Within HSE06-D3(BJ)//r2SCAN+rVV10 with a ωB97M-V cluster correction, the etch step (*O)Si(OH)3 + HCOOH(g) → *OH + Si(OCHO)(OH)3(g) (HCOOH breaking the last Si-O back bond; once the site has reacted with 2 H2O) on α-cristobalite SiO$_{2}$(101) slab terminated by 4.9 single Si–OH groups per nm² of surface (simulation box with 1.63 nm² in-plane area) (remark: r2SCAN+rVV10 missed its lab check on barriers) is found to have a forward barrier from the adsorbed state of 1.89 eV, a transition-state energy relative to the separated reactants of 1.04 eV, a backward barrier from the surface-bound products of 1.37 eV and a maximum energy increase from any state to any later state along the reaction path, counting desorption of 1.89 eV.
Within ωB97M-V//r2SCAN+rVV10, the reaction TiCl4 → TiCl3* + Cl* on a-HfO$_{2}$ slab with 6.7 surface OH per nm² (1.19 nm² of surface per supercell) (remark: r2SCAN+rVV10 missed its lab check on barriers; a lower path may exist; a proton moves first, over the path's highest saddle; includes a surface proton's move; one patch of a glass that a learned potential made; other bonds change too; the adsorbed molecule has a nearly broken bond) is found to have an activation energy E$_{a}$ referenced to the adsorbed state of 0.54 eV.
The reaction Ta(NMe2)5 → Ta(NMe2)4* + NMe2* (with further changes of bonds; Ta(NMe2)5 = pentakis(dimethylamido)tantalum) on Cu$_{2}$O(100) slab with 5.6 bridge-bonded OH per nm² (native Cu oxide model) (1.43 nm² of surface per supercell) was studied in optB88-vdW//r2SCAN+rVV10 (remark: r2SCAN+rVV10 missed its lab check on barriers; the saddle may be that of another motion), where its activation energy E$_{a}$ referenced to the adsorbed state equals 0.59 eV and its transition-state energy relative to the separated reactants equals -0.63 eV.
The reaction N-H* + SiMe2(tBu)(NMe2) → N-SiMe2(tBu)* + HNMe2 (SiMe2(tBu)(NMe2) = (tert-butyl)(dimethylamino)dimethylsilane) on amorphous Si$_{3}$N$_{4}$, surface groups: 4.3 NH$_{2}$/nm² + 4.3 NH/nm² (1.16 nm² of surface per supercell) was studied in r2SCAN+rVV10 (remark: this method missed its lab check on barriers; its edge-sharing tetrahedra may be unusually reactive; one patch of a glass that a learned potential made; the slab has a lower form), where its activation energy E$_{a}$ referenced to the adsorbed state equals 1.59 eV and its transition-state energy relative to the separated reactants equals 0.87 eV.
Within rev-vdW-DF2//r2SCAN+rVV10, the reaction SiH3Cl(g) → SiH2Cl* + H* (dissociative adsorption; SiH2Cl goes to the Si rest atom and H to the Si adatom) at an adatom and the nearest rest atom (bare Si and bare Si) on clean Si(111)-2×2 with adatoms (simulation box cross-sectional area: 1.54 nm2) (remark: r2SCAN+rVV10 missed its lab check on barriers) is found to have a forward barrier from the adsorbed state of 0.50 eV, a transition-state energy relative to the separated reactants of 0.11 eV, a reverse barrier height of 1.94 eV and an overall ΔE‡ (greatest rise from any state to any that follows it) of 0.50 eV.
Within optB88-vdW//r2SCAN+rVV10, the reaction [C6H6N]* + Mo(C6H6)2 → [C6H6N]Mo(C6H6)* + C6H6 at a full inhibitor layer of aniline (bound by aniline → C6H6N* + ½ H2; 4.5 per nm²), less one molecule per cell, on clean TiN(100) (1.78 nm² of surface per supercell) (remark: not checked against measurements; an unconfirmed saddle; other bonds change too) is found to have an activation energy E$_{a}$ referenced to the adsorbed state of 1.96 eV.
The reaction O-H* + O-AlMeCl* → (O)2AlCl* + CH4 (later ligand exchange; following O-H* + AlMe2Cl → O-AlMeCl* + CH4; the grafted Al is bonded to one O and two OH of the surface) on hydroxylated α-Al$_{2}$O$_{3}$(0001) surface (15.3 bridging OH nm⁻²) (slab model with a 1.37 nm² lateral cell) was studied in r2SCAN+rVV10 (remark: this method missed its lab check on barriers), where its activation energy equals 0.55 eV and its backward barrier from the adsorbed products equals 2.04 eV.
The reaction Si2H6(g) → SiH3* + SiH3* (dissociative adsorption) at two neighbouring rebonded atoms at a step's foot (bare Ge and bare Ge) on otherwise hydrogen-covered silicon (001)-(2×1) surface with SB steps in the rebonded configuration (slab model with a 4.73 nm² lateral cell) was studied in r2SCAN+rVV10 (remark: this method missed its lab check on barriers), where its E$_{a}$ (relative to the adsorbed state) equals 0.29 eV, its transition-state energy relative to the separated reactants equals -0.15 eV, its reverse reaction barrier equals 2.20 eV and its E$_{a}$,overall (largest energy increase from any state to a later one) equals 0.29 eV.